Simulation summary

Within DFT (r2SCAN), Pt$_{2}$AuZn in R$\bar{3}$m, #166 is found to have a Pt 5d projected DOS at the Fermi level (states/eV per Pt atom) of 0.55, an Au 5d projected DOS at the Fermi level (states/eV per Au atom) of 0.088 and a Zn 3d projected DOS at the Fermi level (states/eV per Zn atom) of 0.010.

Within DFT (r2SCAN), CaSc$_{3}$ in P$\bar{6}$m2, #187 is found to have a Ca 3d projected DOS at the Fermi level (states/eV per Ca atom) of 0.41 and a Sc 3d projected DOS at the Fermi level (states/eV per Sc atom) of 0.73.

Within DFT (r2SCAN), CaAsP$_{2}$ in P$\bar{1}$, #2 is found to have a Ca 3d projected DOS at the Fermi level (states/eV per Ca atom) of 0.002, an As 4s projected DOS at the Fermi level (states/eV per As atom) of 0.00, an As 4p projected DOS at the Fermi level (states/eV per As atom) of 0.005 and a P 3p projected DOS at the Fermi level (states/eV per P atom) of 0.006.

NdPtSn in Pnma, #62 was studied in DFT (r2SCAN), where its Nd 5d projected DOS at the Fermi level (states/eV per Nd atom) equals 0.63, its Pt 5d projected DOS at the Fermi level (states/eV per Pt atom) equals 0.25, its Sn 5s projected DOS at the Fermi level (states/eV per Sn atom) equals 0.034 and its Sn 5p projected DOS at the Fermi level (states/eV per Sn atom) equals 0.46.